| crystal | space group | case | theory | remark | result |
|---|---|---|---|---|---|
| rhombohedral Th3Y | No. 166 | element: Y | PBEsol, harmonic | - | softest optical mode frequency at q = 0 in GGA-PBEsol (negative if unstable) 37 cm⁻¹; highest Γ-point phonon frequency without LO-TO splitting (PBEsol) 123 cm⁻¹; lowest phonon frequency at cell-doubling q-points (PBEsol, negative if imaginary) 21 cm⁻¹; PBEsol frequency of the most unstable phonon mode (negative, or 0 if no mode is unstable) 0 cm⁻¹; highest phonon frequency calculated with PBEsol 138 cm⁻¹; average phonon frequency (PBEsol) 83 cm⁻¹ |
| cubic Be4Pd3Rh | No. 229 | - | DFT-r2SCAN | - | ρph(300 K) along the best-conducting direction (r2SCAN) 4.45 μΩ·cm; resistivity anisotropy ρ_max/ρ_min (r2SCAN) 1; electrical resistivity due to phonon scattering at 77 K, calculated with Ziman's formula and the r2SCAN functional 0.42 μΩ·cm; phonon-limited temperature coefficient of resistivity α (r2SCAN, 300 K) 0.43 % per K; τ_Drude (300 K, r2SCAN) 30.0 fs; Drude plasma frequency calculated with r2SCAN 6.06 eV |
| monoclinic Li3InCl6 | C2/m | - | the Bethe-Salpeter equation (on r2SCAN's bands) | - | BSE binding energy of the lowest singlet exciton 1.256 eV; E(first bright exciton) − E(S1) 136 meV; offset above S1 of the lowest singlet exciton that is not optically dark 136 meV; total oscillator strength of the first bright excitonic transition 0.55 per nm³; lowest bright exciton oscillator strength for optimally polarised light 1.6 per nm³; singlet–triplet energy gap ΔEST 202.7 meV |
| hexagonal copper(II) sulfide | - | - | r2SCAN+rVV10 | - | optical transmission window width above the lowest-energy plasmon 0.55 eV; width of the hyperbolic energy window 0.97 eV; CIELAB chroma C*ab 18; CIE 1976 lightness (L*) 50; CIELAB red–green component -5; yellowness (b*) -17 |
| Y2SiO4Se | Pbcm | - | HSE06, of the electrons alone, at long wavelengths | - | double refraction 0.022; refractive index 2.139 |
| CeRhSn | P-62m | - | DFT-r2SCAN | - | formation energy from the elements -0.93 eV/atom |
| monoclinic Al3Mg4Ge4 | No. 12 | - | DFT-r2SCAN | - | net magnetization 0.00 μB/atom |
| trigonal Zn4Y3CsTe2 | No. 164 | - | DFT-r2SCAN | the magnetic order is undecided | largest atomic magnetic moment 0.05 μB; magnetization 0.01 T; modulus of the electron spin polarization P(EF) 18 % |
| tetragonal InKO2 | No. 122 | - | evGW0 | - | calculated band gap Eg 4.05 eV |
| KHgAs | Cmcm | - | r2SCAN+rVV10 | - | frequency of the softest optical mode at the Brillouin-zone center 27 cm⁻¹; ω_max(Γ) with LO–TO splitting 245 cm⁻¹ |
| tetragonal AgBa2RbO4 | No. 139 | - | r2SCAN+rVV10 | - | density ρ 6.11 g/cm3; decomposition energy ΔEd (compound minus competing phases) 18 meV per atom; cohesive energy 4.34 eV/atom |
| orthorhombic YSb2Te | No. 63 | - | DFT-r2SCAN | - | net magnetization 0.00 μB/atom |